ScRu2Al (space group Imm2) by r²SCAN -> average interband ε₂ between 800 and 2500 nm 34
MgTa4Ru5 (space group P4/mmm) by r²SCAN -> average interband ε₂ between 800 and 2500 nm 33
Hf6InN (space group R-3) by r²SCAN -> average interband ε₂ between 800 and 2500 nm 35
Ba2Zn4AlSi3 (space group P-4m2) by r²SCAN -> average interband ε₂ between 800 and 2500 nm 19
PdAgAu (space group C2/m) by r²SCAN -> average interband ε₂ between 800 and 2500 nm 24
Hf6PtIn2 (space group P-62m) by r²SCAN -> average interband ε₂ between 800 and 2500 nm 25
Sc4GePTe2 (space group P2/m) by r²SCAN -> average interband ε₂ between 800 and 2500 nm 5.9
TiRuAs (space group P-62m) by r²SCAN -> average interband ε₂ between 800 and 2500 nm 33
Hf2Pt9Ge (space group P4/mmm) by r²SCAN -> average interband ε₂ between 800 and 2500 nm 23
TaNbMo2 (space group P4/mmm) by r²SCAN -> average interband ε₂ between 800 and 2500 nm 32
Sr2CuZn4Ge3 (space group P-4m2) by r²SCAN -> average interband ε₂ between 800 and 2500 nm 18
ZrCoGe3 (space group Cmmm) by r²SCAN -> average interband ε₂ between 800 and 2500 nm 24
PrAlSi2 (space group P-3m1) by r²SCAN -> average interband ε₂ between 800 and 2500 nm 21
Mg4AuBi (space group P4/mmm) by r²SCAN -> average interband ε₂ between 800 and 2500 nm 17
Pd4AgB (space group Immm) by r²SCAN -> average interband ε₂ between 800 and 2500 nm 51
MgIr2Al (space group P4/mmm) by r²SCAN -> average interband ε₂ between 800 and 2500 nm 5.9